Within LAK on r²SCAN geometries, an O atom (bonded to 3 In and 1 Zn; 3.61 Å from the defect) at interstitial H (charge -1; as a hydroxyl; nearest metals Zn at 2.4 Å, Ga at 2.5 Å, In at 2.5 Å, In at 2.8 Å and Ga at 3.2 Å) in low-density a-InGaZnO4 model with ρ = 5.53 g·cm⁻³ (remark: such values missed their lab check; a learned potential made the glass; metals trap two of the electrons, and in HSE06 such forms are almost never as stable as charge +1; includes a lasting rearrangement of the glass) is found to have an oxygen-17 quadrupolar coupling C_Q of 1.82 MHz.

Within r²SCAN with semicore states, an O atom (bonded to 1 In, 1 Ga and 2 Zn at 1.96 to 2.28 Å) in amorphous In-Ga-Zn oxide (In:Ga:Zn = 1:1:2) (defect-free, quenched sample 6) (remark: such values missed their lab check; a learned potential made the glass) is found to have an oxygen-17 quadrupolar coupling C_Q of -2.68 MHz.